DFT results

1. Ba2Nb5O9 in P4/mmm, (001) facet: the study of adsorption in HSE06+D4 (starting from r2SCAN's structures) adsorption energy of H by HSE06+D4 -0.01 eV
2. Co2GaGe2 in P-3m1, (0001) surface: the study of adsorption in HSE06+D4 (starting from r2SCAN's structures) adsorption energy of H by HSE06+D4 -0.14 eV, adsorption energy of CO by HSE06+D4 -1.54 eV, adsorption energy of H less that of CO by HSE06+D4 1.40 eV
3. AgCdInSe3 in C2221, (110) facet, slab: large: the study of adsorption in HSE06+D4 (starting from r2SCAN+rVV10's structures) (remark: at this coverage) adsorption energy of H by HSE06+D4 1.57 eV
4. LaCu in Pnma, (101) facet: the study of adsorption in HSE06+D4 (starting from r2SCAN's structures) adsorption energy of H by HSE06+D4 -0.81 eV
5. CaNi4B4 in P42/n, (100) facet: the study of adsorption in HSE06+D4 (starting from r2SCAN's structures) adsorption energy of H by HSE06+D4 -0.63 eV
6. Bi3FeO6 in Cmc21, (110) surface: the study of adsorption in HSE06+D4 (starting from r2SCAN's structures) adsorption energy of H by HSE06+D4 -0.57 eV
7. Ta4GaB in P4/mcc, (110) surface: the study of adsorption in HSE06+D4 (starting from r2SCAN's structures) adsorption energy of H by HSE06+D4 -1.159 eV
8. HgO2 in C2/m, (11-1) facet: the study of adsorption in HSE06+D4 (starting from r2SCAN's structures) adsorption energy of H by HSE06+D4 -1.93 eV